Ga2Se2Te (space group I4_1md), +1.5% biaxial strain parallel to (100) by B1WC → theoretical band gap 2.48 eV
PbGeSi6 (space group Amm2) by HSE12s (remark: doubtful: so small a gap may close between the k-points) → theoretical band gap 0.04 eV
CuAuGa2S4 (space group I-4), keeping the CuAuAl2S4 lattice by M06-2X → theoretical band gap 4.77 eV
YCo2Ni2Sn (space group Cmmm) by DFT-r2SCAN → theoretical band gap 0.00 eV
Zr3Mg2 (space group R-3m) by DFT-PBEsol → theoretical band gap 0.00 eV
Sr2MgTeO6 (space group C2/m) by DD-RSH-CAM → theoretical band gap 6.39 eV
AlGe (space group Cm) by HISS → theoretical band gap 0.00 eV
HfZr4S3Se7 (space group P3m1), +3% strain along [11-20], no Poisson relaxation by DFT (LDA) → theoretical band gap 0.24 eV
Hg4Se3Te (space group R3m), keeping the Cd4Se3Te lattice by HISS+SOC → theoretical band gap 0.00 eV
PtZn2In (space group I-4m2), keeping the PtAu2In lattice by DFT-HSE06 → theoretical band gap 0.00 eV
Sr4PBiO (space group I4mm) by DFT-HSE06 → theoretical band gap 1.67 eV
Heusler MnCo2Si (space group Fm-3m), (001) biaxial strain, ε_∥ = +1%, ε_⊥ = 0 by DFT-HSE06 → theoretical band gap 0.00 eV [experiment: unstrained MnCo2Si (full-Heusler, Fm-3m): band gap 0 eV (metallic, no gap)]
CaAuAgGe2 (space group F222) by DFT-HSE06 → theoretical band gap 0.00 eV
Cu2Te2S (space group C2/m), on the lattice of Ag2Te2S by r2SCAN+SOC → theoretical band gap 0.00 eV
GaSF (space group P3m1) by HISS → theoretical band gap 5.14 eV
Cu2GaAlSe3S (space group P1) by DFT-r2SCAN → theoretical band gap 1.16 eV
In2Al2PBi3 (space group P3m1) by DFT-HSE06 → theoretical band gap 0.00 eV
hcp Ar (space group P63/mmc), at 4 GPa by PBE0-1/3 → theoretical band gap 12.42 eV [experiment: Ar (fcc, Fm-3m) at ambient pressure: band gap 14.19 eV]
In2Ga2AlAs5 (space group I-4m2), keeping the In2Ga2AlSb5 lattice by DFT-PBEsol → theoretical band gap 0.00 eV
Zr2PdAs3 (space group P-4m2) by DFT-PBEsol → theoretical band gap 0.00 eV
Ba2Cu2In (space group Immm) by HSEsol → theoretical band gap 0.00 eV
CuAuIn2Te4 (space group I-4) by MS2 → theoretical band gap 0.00 eV
zinc-blende ZnSe (space group F-43m), uniaxial strain ε = -3% along [111] by PBEsol+D3 → theoretical band gap 0.99 eV [experiment: unstrained ZnSe (F-43m): band gap 2.8 eV (0 K)]
AgSnGaF6 (space group P312), -1% biaxial strain parallel to (11-20) by DFT-HSE06 → theoretical band gap 4.19 eV